Computed values

With GFN1-xTB (tight binding), we obtain for wurtzite SiGe [P6$_3$mc] (uniaxially strained by +2.4% along [11-20]) a frequency of the lowest Γ-point optical mode (negative values denote imaginary frequencies) of 62.56 cm^-1.
Calculations on monoclinic HfSSe [C2/m] with PBE+D3(BJ) yield a frequency of the lowest Γ-point optical mode (negative values denote imaginary frequencies) of 55.09 cm^-1.
Calculations on orthorhombic CrFeCoNi [Pmm2] with MACE-MPA-0 (machine-learned potential) yield a frequency of the lowest Γ-point optical mode (negative values denote imaginary frequencies) of 110.9 cm^-1.
With PBEsol, we obtain for cubic Laves phase Au$_2$Pb (+3.6% equibiaxial strain in (110)) a frequency of the lowest Γ-point optical mode (negative values denote imaginary frequencies) of -27.93 cm^-1.
Calculations on cubic barium tin oxide with PW91 yield a frequency of the lowest Γ-point optical mode (negative values denote imaginary frequencies) of 118.3 cm^-1.
With LDA, we obtain for trigonal Mg$_3$Sb$_2$ (magnesium antimonide) [P-3m1] (keeping the Mg$_3$Bi$_2$ lattice) a frequency of the lowest Γ-point optical mode (negative values denote imaginary frequencies) of 69.05 cm^-1.
Calculations on Zn2HgS2Se [P3m1] with PBEsol yield a frequency of the lowest Γ-point optical mode (negative values denote imaginary frequencies) of 15.55 cm^-1.
Calculations on trigonal In$_4$Se$_3$S [P3m1] with PET-MAD-S 1.6+D3(BJ) (machine-learned potential) yield a frequency of the lowest Γ-point optical mode (negative values denote imaginary frequencies) of 19.44 cm^-1.
With SevenNet-l3i5 (machine-learned potential), we obtain for tetragonal ZrNbN$_2$ [P4/mmm] ((110)-plane biaxial strain: -3.6%, cell clamped out of plane) a frequency of the lowest Γ-point optical mode (negative values denote imaginary frequencies) of 106.8 cm^-1.
With PBEsol, we obtain for WSnS4 [Imma] a frequency of the lowest Γ-point optical mode (negative values denote imaginary frequencies) of -45.74 cm^-1.
With PBEsol, we obtain for cubic Zr$_3$N$_4$ (zirconium(IV) nitride) [I-43d] a frequency of the lowest Γ-point optical mode (negative values denote imaginary frequencies) of 60.30 cm^-1, a one-third of the trace of the high-frequency dielectric tensor of 7.381, a directionally averaged long-wavelength refractive index of 2.717 and a linear birefringence (e-ray index minus o-ray index) of 0.000. Experimentally, Zr3N4 (phase not stated) has a refractive index of 3.2.
With GFN1-xTB (tight binding), we obtain for Ge3C [P3m1] a frequency of the lowest Γ-point optical mode (negative values denote imaginary frequencies) of 59.08 cm^-1.
With rVV10, we obtain for trigonal ScGe$_2$SbTe$_5$ [P3m1] a frequency of the lowest Γ-point optical mode (negative values denote imaginary frequencies) of 11.26 cm^-1.
Calculations on orthorhombic V$_2$SnSiO$_8$ [Imm2] with MACE-MPA-0 (machine-learned potential) yield a frequency of the lowest Γ-point optical mode (negative values denote imaginary frequencies) of 98.08 cm^-1.
Calculations on cubic NiSi$_2$ (nickel disilicide) [Fm-3m] ([110] axis strained by -3%, remaining dimensions unchanged) with GFN1-xTB (tight binding) yield a frequency of the lowest Γ-point optical mode (negative values denote imaginary frequencies) of 187.0 cm^-1.
With PBEsol, we obtain for tetragonal Ag$_2$Cd [I4/mmm] (-1.5% equibiaxial strain in (001)) a frequency of the lowest Γ-point optical mode (negative values denote imaginary frequencies) of 129.3 cm^-1.
With LDA, we obtain for 4H-Au [P63/mmc] a frequency of the lowest Γ-point optical mode (negative values denote imaginary frequencies) of 37.49 cm^-1.
With SevenNet-0 (machine-learned potential), we obtain for hexagonal AgY$_3$S$_3$TeSe [P-6] a frequency of the lowest Γ-point optical mode (negative values denote imaginary frequencies) of 25.74 cm^-1.
With PBEsol, we obtain for CaPd2P2 [I4/mmm] (+2% biaxial strain in the (001) plane) a frequency of the lowest Γ-point optical mode (negative values denote imaginary frequencies) of 90.85 cm^-1.
With PET-OMat-S (machine-learned potential), we obtain for Sc6BSnSi [P-6] a frequency of the lowest Γ-point optical mode (negative values denote imaginary frequencies) of 81.34 cm^-1.
With PET-MAD-S 1.6 (machine-learned potential), we obtain for hexagonal LaZn$_3$Si$_2$ [P6/mmm] a frequency of the lowest Γ-point optical mode (negative values denote imaginary frequencies) of 66.95 cm^-1.
Calculations on rhombohedral HfSiC$_2$ [R3m] (uniaxially strained by +1.5% along [1-100]) with PBE yield a frequency of the lowest Γ-point optical mode (negative values denote imaginary frequencies) of 131.4 cm^-1, a one-third of the trace of the high-frequency dielectric tensor of 11.75 and a directionally averaged long-wavelength refractive index of 3.428.
With r2SCAN, we obtain for cubic AuMnSi [F-43m] a frequency of the lowest Γ-point optical mode (negative values denote imaginary frequencies) of 197.9 cm^-1.
With PET-OMat-S (machine-learned potential), we obtain for orthorhombic TaCrN$_2$ [Pmm2] a frequency of the lowest Γ-point optical mode (negative values denote imaginary frequencies) of 204.1 cm^-1.